According to HSE, LiAgGa₂Te₄ (space group I4̄) (remark: doubtful: it includes the strain energy of another functional's geometry) has an energy of mixing from AgGaTe2 and LiGaTe2 in the I-42d structure of -1.768 meV/atom.